Simulation summary

At the PBEsol on r2SCAN geometries level, an extra Ni atom in amorphous Y2O3 (charge -1, Fermi level at mid-gap, mean over cells' lowest sites) (remark: not checked against measurements; a learned potential made the glass; charge or spin leaves the guest in some cells; the glass settled further in some cells; an electronic state is unsure) shows a solution energy (against bulk Ni) of 2.80 eV and a solution energy (against a free Ni atom) of -2.66 eV.